Simulation summary

Formula	Symmetry	Method	Remark	Result
Sr2Th4H13	Pmmm	DFT-r2SCAN	-	shear modulus 39 GPa; Young's modulus 101 GPa
PdTiO2	P-3m1	r2SCAN+U	the magnetic order is undecided	net moment 0.11 μB per atom
Ta4MnFe	P4/nmm	r2SCAN with spin-orbit coupling, self-consistent	-	self-consistent anisotropy constant K in r2SCAN 0.99 MJ/m³; self-consistent anisotropy energy per magnetic atom in r2SCAN 0.297 meV
CaLu2(NO3)8(100) surface	I-4	DFT-r2SCAN	perhaps lowered by a distortion	surface energy 0.14 J/m²